Computed values

compound & symmetry & case & functional & remark & result \\
\hline
monoclinic HfO2 & P21/c & Mn on Hf's site, charge -2, spin 5/2, about C1 symmetry, nucleus: O with 2 Hf at 1.98 to 1.99 Å and 1 Mn at 2.24 Å, 2.24 Å from the atom with the most spin & DD-PBE0 on HSE06 geometries & - & isotropic part of the ¹⁷O hyperfine tensor -6.78 MHz; oxygen-17 anisotropic hyperfine constant b, defined by A∥ = a + 2b -1.38 MHz; site spin magnetisation (Voronoi-cell integration) 0.044 electrons \\
IGZO & P2/m & Mg–vacancy complex (Mg_{Zn}–V_{Zn}), Ga and Zn ordered in rows, charge -1, spin 1/2, about C1 symmetry, nucleus: O with 2 Ga at 1.87 to 2.15 Å and 2 Zn at 2.00 to 2.03 Å, 2.53 Å from the atom with the most spin & HSE06 & this charge is never the stable one & isotropic part of the ¹⁷O hyperfine tensor -11.0 MHz; oxygen-17 anisotropic hyperfine constant b, defined by A∥ = a + 2b -13.1 MHz; ¹⁷O nuclear quadrupole coupling e²Qq/h -2.82 MHz; asymmetry parameter η 0.20; site spin magnetisation (Voronoi-cell integration) 0.072 electrons; local s-channel spin population (PAW-sphere projection) 0.002 electrons \\
sinoite (disilicon dinitride oxide) & - & N monovacancy, charge 0, spin 1/2, about C1 symmetry, nucleus: O with 2 Si at 1.63 to 1.64 Å, 3.88 Å from the atom with the most spin & DD-PBE0 on HSE06 geometries & a lower, rearranged state exists; the state is in doubt & isotropic part of the ¹⁷O hyperfine tensor -27.7 MHz; oxygen-17 anisotropic hyperfine constant b, defined by A∥ = a + 2b -2.25 MHz; ¹⁷O nuclear quadrupole coupling e²Qq/h -5.64 MHz; site spin magnetisation (Voronoi-cell integration) 0.015 electrons \\
α-quartz silica & P3221 & C–Mg complex (C_{O}–Mg_{Si}), charge -1, spin 1/2, about C1 symmetry, nucleus: O with 2 Si at 1.61 to 1.63 Å, 2.88 Å from the atom with the most spin & HSE06 & - & isotropic part of the ¹⁷O hyperfine tensor -4.03 MHz; oxygen-17 anisotropic hyperfine constant b, defined by A∥ = a + 2b -1.98 MHz; ¹⁷O nuclear quadrupole coupling e²Qq/h -4.28 MHz; asymmetry parameter η 0.54; site spin magnetisation (Voronoi-cell integration) 0.011 electrons; N_p↑ − N_p↓ in the atom's PAW sphere 0.007 electrons \\